First-principles data

Within DFT-r2SCAN, an O atom (bonded to 1 In, 2 Ga and 1 Zn; 2.83 Å from the defect) at an O vacancy with one H 3.6 Å away (charge -1; as H on metal; the missing O was bonded to 2 In and 1 Ga; the metals nearest to the vacant site are Zn at 1.5 Å, In at 1.9 Å, Zn at 2.1 Å, Zn at 2.6 Å and Ga at 3.0 Å) in amorphous InGaZnO4 generated with a cooling rate of 270 K/ps (remark: such values missed their lab check; a learned potential made the glass; metals trap two of the electrons, and in HSE06 such forms are almost never as stable as charge +1; includes a lasting rearrangement of the glass) is found to have a nuclear quadrupole coupling constant C_Q of ¹⁷O of -3.10 MHz and a ηQ of 0.49. The reaction (O)2Si(OEt)2* + H2O → (O)2Si(OH)(OEt)* + EtOH (co-reactant's ligand exchange; following O-H* + Si(OEt)4 → O-Si(OEt)3* + EtOH and then O-H* + O-Si(OEt)3* → (O)2Si(OEt)2* + EtOH; the grafted Si is bonded to two O of the surface) on OH-functionalized amorphous SiO2 (4.1 groups/nm²) (simulation box cross-sectional area: 1.45 nm2) was studied in HSE06-D3(BJ)//r2SCAN+rVV10 (remark: one patch of a glass that a learned potential made), where its theoretical HOMO–LUMO gap of the thin slab before reaction (including surface states) equals 7.04 eV, its E_HOMO − E_vac of the slab before the reaction step equals -8.38 eV, its lowest unoccupied energy level of the starting slab with respect to vacuum equals -1.34 eV, its theoretical gap between the highest occupied and lowest unoccupied levels of the reacted thin slab (surface states included, any gaseous product removed) equals 6.63 eV, its energy of the slab's highest occupied state with respect to vacuum after reaction and desorption of any gaseous byproduct equals -8.42 eV and its energy of the slab's lowest unoccupied state relative to the vacuum level after reaction and removal of any gas-phase product equals -1.79 eV. The recoil ejection of Ga from the surface of adsorbate-free GaN(10-10) (Ga held by 3 Ga-N bonds to the surface, 0.26 Å below the outermost atom, knocked at 25° to the outward normal with a random open azimuth, 10.73 eV recoil, single trajectory, 0.99 nm² slab cell, 0 K) was studied in r2SCAN molecular dynamics, where its normal component of the Ga kinetic energy after 105.38 fs equals 1.79 eV and its normal component of the Ga kinetic energy after 130.64 fs equals 1.36 eV. an α-In2Se3-type monolayer of In2SeTe2 (Se-In-Te-In-Te from the bottom) (ref. polar phase with the 4-coordinated metal on the bottom, AbCaB stacking with both metals 6-coordinated and the central anion centred, polar-phase lattice constant) was studied in DFT-PBEsol (remark: not checked against measurements; rough, as the gap is nearly or fully closed; the gap closes away from the polar form, so it's sensitive to the k-mesh), where its energy relative to the polar phase equals 27.13 meV per 5-atom cell. Within optB88-vdW//rev-vdW-DF2, cyclo[C(CH2)CHCHCHCH]* → cyclo[C(CH)CHCHCHCH]* + H* on Rh(100) (remark: the same calculation in rev-vdW-DF2 missed its lab check) is found to have a forward activation barrier from the adsorbed reactant of 0.95 eV and an ETS relative to the gas-phase reactant of -2.95 eV. Re diffusing by the vacancy mechanism in OsAl [Pm-3m] (Al-site substitutional–vacancy pair, vacancy also on the Al site) was studied in DFT-r2SCAN, where its Bader charge on Re at the saddle point equals -1.10 e, its Re magnetic moment at the saddle point equals 0 μB, its saddle-point relaxation volume equals 5.8 Å^3, its minimum Re-Al distance at the transition state equals 2.42 Å and its minimum Re-Os distance at the transition state equals 2.50 Å. The Mo_Zn defect in wurtzite zinc oxide (charge +3, spin 1/2, about Cs symmetry, nucleus: O with 1 Mo at 1.79 Å and 2 Zn at 2.13 to 2.14 Å, 1.79 Å from the atom with the most spin) was studied in r2SCAN on HSE06 geometries, where its oxygen-17 quadrupole coupling constant (QCC) equals -0.62 MHz and its local spin population from Voronoi analysis equals -0.012 electrons. An ordered monolayer of the thiol C18H38S (R-SH → RS* + H*, R = octadecyl, H* on a surface anion) on uncovered (0001) surface of the hexagonal phase of La2O3 (surface density 3.74 molecules per nm², 2 in each cell) was studied in r2SCAN+rVV10 on rev-vdW-DF2 geometries (remark: not checked against measurements; includes a rearrangement of the surface), where its grafting energy per molecule from the vapour onto the ungrafted surface (favourable when negative) equals -2.94 eV. Within DFT-r2SCAN, an O atom (bonded to 3 Ga; 2.73 Å from the defect) at an O vacancy (charge +2; the missing O was bonded to 3 Ga; nearest metals Ga at 2.2 Å, Ga at 2.5 Å, Ga at 2.5 Å, Ga at 3.0 Å and Ga at 3.6 Å) in am-Ga2O3 (remark: not checked against measurements; a learned potential made the glass; without the cell's charged background, about 0.2 eV higher per unit of positive charge; with the core hole its sign may differ) is found to have an initial-state chemical shift of the O 1s binding energy from its mean in the defect-free film of 0.45 eV and an O 1s BE shift (initial state only, same atom, defective minus pristine) of -0.02 eV. The etch step (*Ge)2GeF2 + F2(g) → (*Ge)GeF3 + *GeF (F2 breaking the Ge-Ge back bond; once the site has reacted with 1 HF) on hydrogen-terminated germanium (111) with one Ge-H bond per top-layer atom (simulation box with 1.25 nm² in-plane area) was studied in HSE06-D3(BJ)//r2SCAN+rVV10 (remark: not checked against measurements), where its reaction energy E_rxn of product formation at the best site located, referenced to infinitely separated reactants equals -5.76 eV. a bilayer of α-In2Se3-type Al2Te3 (fourfold side up) on α-In2Se3-type Al2Te3 (fourfold side down) with its upper layer shifted 5/6 of the cell's long diagonal from AbBcA AbCcA stacking (sites lettered from the bottom, anions in capitals, AbBcA BcAaB is at 1/3) was studied in r2SCAN+rVV10 (remark: not checked against measurements), where its energy relative to AbBcA BcAaB stacking equals 57.32 meV per unit cell and its vertical distance between the nearest atomic planes of adjacent layers equals 3.949 Å. Within rev-vdW-DF2, a bilayer of GaSe-type Ga2SSe (S-Ga-Ga-Se from the bottom) on ZrS2 midway between AbC AccA and AbC BaaB stacking (atomic planes listed from the bottom, A/B/C for anions, layers strained to share one in-plane unit cell) (remark: not checked against measurements) is found to have an electrostatic potential step Δφ across the slab (vacuum above minus below) of 292.9 mV.